Simulation summary

| crystal | system | functional | remark | result |
|---|---|---|---|---|
| isolated slab with 8 metal-atom layers built from bulk ferroelectric Pca21 ZrO₂ in the (010) orientation | c as the polar axis, uptake of 2 H₂O per surface in a 27 Å² cell | r²SCAN on r²SCAN+rVV10 geometries | not checked against measurements; sensitive to the arrangement of H | vacuum-level difference ΔE_vac between the two sides (absolute value) 0.00 eV |
| vacuum-separated HfO₂ (110) slab containing 6 cation planes and constructed from the tetragonal structure (space group P42/nmc) | hkl in the 3.6 × 3.6 × 5.2 Å cell setting, 2 HF/26 Å² adsorbed on each face | r²SCAN on r²SCAN+rVV10 geometries | not checked against measurements; it may have no barrier to the lower form; sensitive to the arrangement of H; only metastable | vacuum-level difference ΔE_vac between the two sides (absolute value) 0.00 eV |
| free-standing Hf₀.₅Zr₀.₅O₂ slab (parent phase: monoclinic P21/c, orientation: (111), cation layers: 8) | layered Hf/Zr ordering, 4 adsorbed H₂O per face, 49 Å² surface cell | r²SCAN+rVV10 | not checked against measurements; sensitive to the arrangement of H | vacuum-level difference ΔE_vac between the two sides (absolute value) 0.13 eV; ionisation energy change ΔIE from the bare film (bulk band-edge reference, two-face average) -0.94 eV |